Simulation summary

Pt(CH3)2(CO)2 adsorbed on a PtSi(011) slab (axes b < a < c), Si-terminated and precovered with 15.8 Si per nm², 1.58 nm² cell by optB88-vdW//rev-vdW-DF2 (remark: the same calculation in rev-vdW-DF2 missed its lab check on clean surfaces; the surface itself rearranges; it may split as it lands; the search may have missed a lower arrangement of the layer) => coverage-induced change in adsorption energy from the clean surface (positive if weaker) 0.10 eV
AlH3(N(CH3)3) adsorbed on Al-terminated Al3Ti(110) precovered with 15.0 F per nm², 1.4 nm² cell by optB88-vdW//rev-vdW-DF2 (remark: the same calculation in rev-vdW-DF2 missed its lab check on clean surfaces; the surface itself rearranges; the layer rearranges into a lower form than its reference; an adsorbed state may be short-lived; it may split as it lands; may include a further rebuilding of the surface; it binds differently on the clean surface) => coverage-induced change in adsorption energy from the clean surface (positive if weaker) 0.32 eV
Ru(acac) adsorbed on Al-terminated RuAl(100) precovered with 7.4 Al per nm², 1.61 nm² cell, acac: acetylacetonate by r2SCAN+rVV10//rev-vdW-DF2 (remark: the same calculation in rev-vdW-DF2 missed its lab check on clean surfaces; the surface itself rearranges; the clean surface's cell may differ in width) => coverage-induced change in adsorption energy from the clean surface (positive if weaker) -1.34 eV
SiH3N(CH3)2 on tetragonal MoSi2(112), Si-terminated, precovered with PF3 (4.0 nm⁻²), 1.24 nm² cell by RPBE//rev-vdW-DF2 (remark: the same calculation in rev-vdW-DF2 missed its lab check on clean surfaces; the surface itself rearranges; the layer rearranges into a lower form than its reference; an adsorbed state may be short-lived; the layer has a lower arrangement that the search missed; the search may have missed a lower arrangement of the layer; it binds differently on the clean surface) => coverage-induced change in adsorption energy from the clean surface (positive if weaker) 0.53 eV
Cu(acac)2 adsorbed on Al-terminated θ-CuAl2(001) precovered with 1.6 acac per nm², 1.83 nm² cell, acac: acetylacetonate by RPBE//rev-vdW-DF2 (remark: the same calculation in rev-vdW-DF2 missed its lab check on clean surfaces; the surface itself rearranges; the layer rearranges into a higher form than its reference, and a lower one may exist; an adsorbed state may be short-lived; it may split as it lands; the clean surface was searched harder than the layer) => coverage-induced change in adsorption energy from the clean surface (positive if weaker) 1.50 eV
Mo(CO)6 adsorbed on Mo(321) precovered with 10.8 NH per nm², 1.67 nm² cell by r2SCAN+rVV10//rev-vdW-DF2 (remark: the same calculation in rev-vdW-DF2 missed its lab check on clean surfaces; an adsorbed state may be short-lived; it binds differently on the clean surface) => coverage-induced change in adsorption energy from the clean surface (positive if weaker) 5.41 eV
SiH3SiHSiH3 adsorbed on Ni/Si-terminated NiSi(111) precovered with 1.9 dmap per nm², 1.54 nm² cell, dmap: 1-dimethylamino-2-propoxide by optB88-vdW//rev-vdW-DF2 (remark: the same calculation in rev-vdW-DF2 missed its lab check on clean surfaces; the layer has a lower arrangement that the search missed; the clean surface's cell may differ in width) => coverage-induced change in adsorption energy from the clean surface (positive if weaker) 0.29 eV
H2O adsorbed on a (0001) ruthenium surface already carrying 2.5 acetylacetonate groups per square nanometer, 1.59 nm² cell, acac: acetylacetonate by rev-vdW-DF2 (remark: this method missed its lab check on clean surfaces; the clean surface's cell may differ in width) => coverage-induced change in adsorption energy from the clean surface (positive if weaker) -0.70 eV